DFT results

Crystal	Case	Theory	d(Ge–Ge) at the TS (bond formed) [Å]	Transition-state interatomic distance of the H–Ge bond made in the reaction [Å]	Transition-state interatomic distance of the Ge–H bond broken in the reaction [Å]	Lower bound on ν‡ (imaginary mode, absolute value) [cm⁻¹]
adsorbate-free Ge(001)-(2×1)	reaction GeH3SiH3(g) → GeH2SiH3* + H* (dissociative adsorption) at the two atoms of one dimer (bare Ge and bare Ge), periodic surface cell, 2.56 nm²	r2SCAN+rVV10	2.93	1.66	1.87	245